Computed values

ZrTiRe4 intermetallic [P63mc] by PBEsol => calculated VBM–CBM gap 0.00 eV
Pb2Ge5Si5 [P3m1], neutral silicon monovacancy (V_{Si}) (site 5 of 5), supercell size: 36 atoms, reference: pure elements by r2SCAN => E_form -0.28 eV
NiAs-type MoN [P63/mmc] by PBEsol => near-Fermi-level density of states (DOS, window half-width ≈ 0.2 eV) 0.798 states/eV per atom, avg. Fermi velocity v_F 3.652 10⁵ m/s
IrCu5Al6 intermetallic [Pmmm], gold substituting for copper (Au_{Cu}) (next to 8 Al, 5 Cu and 1 Ir), 1 out of 10 by PBEsol => substitutional energy -0.07 eV
BaTlSiH [P3m1], (11-20) surface, 4.5 Å film by PET-MAD-S 1.6 (machine-learned potential) => specific surface energy 0.73 J m-2
magnesium cadmium oxide MgCd3O4 [Amm2], (010) facet, 12.9 Å thick layer by LDA => CBM depth below vacuum 5.33 eV
hafnium tantalum niobium carbide HfTaNbC3 [I4mm], molybdenum substituting for niobium (Mo_{Nb}), 1 out of 5 by r2SCAN => lattice parameter a 3.195 Å, lattice constant c 13.54 Å, mean dopant–neighbour distance over the 6 closest atoms 2.273 Å, relative change in mean atomic volume -0.396 %
beta-Zn2V2O7 by PBEsol => formation energy -2.08 eV/atom